* MnAgAuZn [F-43m]: r2SCAN meta-GGA E_form -0.16 eV/atom
* trigonal AgGa(SeO4)2 [#147]: r2SCAN meta-GGA E_form -0.88 eV/atom
* tetragonal ordered Mg0.5Zn0.5Zr3 [#123]: r2SCAN meta-GGA E_form -0.03 eV/atom
* cubic Ti2Co6C (titanium cobalt carbide) [#225]: r2SCAN meta-GGA E_form -0.21 eV/atom